{"formula": "Σ99(771)[1-10] symmetric tilt CSL boundary in face-centred cubic Au", "xc": "RPBE", "remark": "not checked against measurements; a lower structure may exist; the work of separation may be too high; may not be converged; may depend on the cell's size", "work of separation per unit area [J/m²]": 1.00}
{"formula": "reduced-density amorphous InGaZnO4 (ρ = 4.75 g cm⁻³)", "case": "H atom (neighbours In at 1.76 Å (which has 4 O); nearest O at 2.71 and 2.75 Å) at interstitial H (charge -1; as H on metal; nearest metals In at 1.8 Å, Ga at 2.7 Å, Zn at 2.8 Å, Ga at 3.1 Å and In at 3.3 Å)", "xc": "HSE06 on r2SCAN geometries", "remark": "such values missed their lab check, which had only other elements; a learned potential made the glass; usually not the lowest form at this charge", "nuclear quadrupole coupling constant C_Q of ²H [MHz]": 0.053, "η (EFG)": 0.08}
{"formula": "gas-phase reaction HfCl4(NHMe2) → HfCl4 + HNMe2", "xc": "r2SCAN-D4//PBE0-D3(BJ)", "remark": "not checked against measurements", "bond dissociation enthalpy at 298 K [kJ mol⁻¹]": 101.2}
{"formula": "the gas-phase dissociative electron attachment e⁻ + AlH2(iBu) → AlH(iBu) + H⁻", "xc": "r2SCAN-D4//ωB97X-D3(BJ)", "remark": "not checked against measurements", "thermodynamic energy threshold E_thr at 0 K [eV]": 2.72}
{"formula": "Si(111), with one H on each top Si atom", "case": "etch step (*Si)3Si• + CH3Cl(g) → (*Si)3SiCl + CH3(g) (the dangling bond taking Cl from CH3Cl), 1.15 nm² cell", "xc": "r2SCAN+rVV10", "change in the slab's outward dipole per simulation cell on going from the unreacted surface to the saddle point [e Å]": 0.27, "Hirshfeld charge at the saddle point on the Si atom taking part in the reaction [e]": 0.04, "Hirshfeld charge at the saddle point on the C atom taking part in the reaction [e]": -0.08, "Hirshfeld charge at the saddle point on the Cl atom taking part in the reaction [e]": -0.05, "shift in the out-of-plane dipole per cell relative to the pre-step surface (positive toward vacuum, after reaction and loss of any volatile product) [e Å]": -0.12}
{"formula": "organosilicate glass (SiCOH) with CH2 as a quarter of its bridges (modelled as Si32C16O48H32)", "case": "reaction Si-O + H2O → Si-OH + H-O of one molecule with one Si-O bond, at one 1.64 Å bond picked as typical, with the attacked Si bonded to 2 O and 2 C, and the leaving O to 2 Si at an angle of 131° to the bond", "xc": "PBE0-D3(BJ) on r2SCAN+rVV10 geometries", "remark": "the glass is a bond-switching model; the highest of 2 saddles", "computed HOMO–LUMO gap of the transition-state cell at Γ [eV]": 6.89}
{"formula": "dipolar dissociation (DD) channel e⁻ + BCl2(O2CH) → Cl⁻ + [BCl(O2CH)]⁺ + e⁻ (gas phase)", "xc": "CCSD(T)//ωB97X-D3(BJ)", "remark": "not checked against measurements", "thermodynamic energy threshold E_thr at 0 K [eV]": 8.41}
{"formula": "clean Ru(0001) surface", "case": "band of the umbrella of CH3 bonded to Si (one mode per cell) at the reacting site before the step Cl* + SiMe3* → SiMe3Cl (earlier: SiMe3Cl dissociates at its bond to Cl), 1.0 nm² cell", "xc": "rev-vdW-DF2", "remark": "not checked against measurements", "IIR per cell (E ⊥ surface) [km/mol]": 1.1}
{"formula": "the aqueous cleavage of the Si-As bond of Si(OH)3-AsH2 (a cluster model of arsenic-doped silicon) by HF2⁻", "case": "3 further explicit waters, etchant at 1 mol/L, associative path", "xc": "PBE0-D3(BJ)/SMD//B3LYP-D4", "remark": "this method missed its lab check; in ωB97M-V/SMD it lies below a neighboring minimum, so is no barrier from that side", "ΔG of TS2 vs. separated reactants (Si–As cleavage, 25 °C) [kJ mol⁻¹]": 36.4, "free energy of the third activated complex (H transfer) relative to the sum of the individual reactant free energies at 25 °C [kJ mol⁻¹]": 8.7}
{"formula": "bare anatase TiO2(101)", "case": "surface Ti atom (bonded to 5 O, and to Cl of the adsorbate; 0.4 Å below the adsorbate-free surface's top heavy atom) beside reacted SiMe3Cl (split into C3H9Si (on O) and Cl (on Ti)), coverage 0.86 per nm²", "xc": "r2SCAN on r2SCAN+rVV10 geometries", "remark": "other products may be lower", "initial-state Bader charge of Ti (no core hole) [e]": 2.27, "final-state Bader charge of Ti, including the core-hole charge [e]": 2.05}
{"formula": "gaseous WCl6", "case": "name: tungsten hexachloride", "xc": "PBE0-D3(BJ)//ωB97X-D3(BJ)", "remark": "not checked against measurements", "vertical ionization energy [eV]": 10.80, "adiabatic ionisation energy [eV]": 10.06, "vertical EA [eV]": 3.85, "adiabatic EA [eV]": 4.06, "vertical detachment energy (VDE) of the anion [eV]": 4.18}
{"formula": "clean TiN(100)", "case": "reaction [C4H9S]* + MoO2Br2 → Br* + [C4H9S]MoO2Br* at a full inhibitor layer of butanethiol (bound by BuSH → C4H9S* + ½ H2; 5.6 per nm²), less one molecule per cell,, 1.78 nm² cell", "xc": "optB88-vdW//r2SCAN+rVV10", "remark": "not checked against measurements; a higher saddle may lie on the way; from a constrained structure, not a true saddle; the reference layer relaxed to a lower form; the top may be a constrained point on the way into the layer", "saddle-point energy relative to the isolated reactants [eV]": 0.07}
{"formula": "amorphous In-Ga oxide (In:Ga = 1:5)", "case": "Ga atom (bonded to 5 O; 3.75 Å from the defect) at interstitial H (charge -1; as a hydroxyl; nearest metals Ga at 2.5 Å, Ga at 2.5 Å, Ga at 2.7 Å, Ga at 3.0 Å and Ga at 3.1 Å)", "xc": "LAK on r2SCAN geometries", "remark": "such values missed their lab check; a learned potential made the glass; metals trap two of the electrons, and in HSE06 such forms are almost never as stable as charge +1; includes a lasting rearrangement of the glass", "C_Q(⁷¹Ga) [MHz]": -8.4}
{"formula": "gaseous Si(OH)2(OEt)", "case": "name: ethoxodihydroxosilicon", "xc": "binary-encounter-Bethe (BEB) theory on Hartree-Fock orbitals with an ωB97M-V threshold", "remark": "not checked against measurements", "total ionisation cross section σ_ion for 8 eV electrons [Å²]": 0.0245, "total ionisation cross section σ_ion for 10 eV electrons [Å²]": 0.270, "total ionisation cross section σ_ion for 12 eV electrons [Å²]": 0.494, "total ionisation cross section σ_ion for 15 eV electrons [Å²]": 1.18, "total ionisation cross section σ_ion for 20 eV electrons [Å²]": 3.53, "total ionisation cross section σ_ion for 30 eV electrons [Å²]": 7.61}
{"formula": "gaseous MeSH", "case": "name: methanethiol", "xc": "ωB97X-D3(BJ)", "Hirshfeld charge of the CH3 group [e]": 0.03, "Hirshfeld charge of the SH group [e]": -0.03}
{"formula": "aqueous cleavage of the Si-Cl bond of Si(OSiH3)(OH)2-Cl (a cluster model of SiO2 with leftover Cl) by water", "case": "3 further explicit waters, in pure water, direct path with no adduct", "xc": "LC-ωPBE-D3(BJ)/SMD//B3LYP-D4", "remark": "this method missed its lab check", "Gibbs free energy barrier at 25 °C (largest rise from the reactants or any preceding minimum) [kJ mol⁻¹]": 44.2, "log10 k (Eyring, per bond, k in s⁻¹, 25 °C, pure water)": 5.1}